Simulation summary

1. rhombohedral Sb2Se2SnTe2 (R3m, No. 160), substitutional Al on the Sn site, 1 of 4 replaced: rVV10 substitution energy E_sub 0.1 eV
2. Ti3O5 (Cmcm): LDA formation energy -3.3 eV atom⁻¹ [experimental value: Ti3O5 (monoclinic, C2/m): formation enthalpy = -2461 kJ/mol, or -3.188 eV/atom (298 K)]
3. Rh2Bi (Fm-3m), Ge substituting for Bi, 1 in 8: PBEsol average DOS within approximately ±0.4 eV of the Fermi level 0.592 states/eV per atom
4. tetragonal Pd2Si (I4/mmm, No. 139), +1.5% biaxial strain in the (001) plane: rev-vdW-DF2 average DOS within approximately ±0.4 eV of the Fermi level 0.418 states/eV per atom
5. C14 Al2Hf, substitutional Sc on the Hf site, 1 of 12 replaced: SCAN average DOS within approximately ±0.4 eV of the Fermi level 0.342 states/eV per atom
6. trigonal AsIn3PSb (P3m1, No. 156), (11-20) slab, 8.7 Å thick film: PBE+D3(BJ) ionization energy 4.8 eV
7. YScTa2O8 (P2), F substituting for O (next to 2 Ta and 1 Y), 12.5% F: r2SCAN net spin magnetic moment per cell 1 μB, maximum local spin moment 0.132 μB
8. orthorhombic AlInN4ScY (Pmm2, No. 25): WC directionally averaged hole effective mass (harmonic mean) 0.619 m0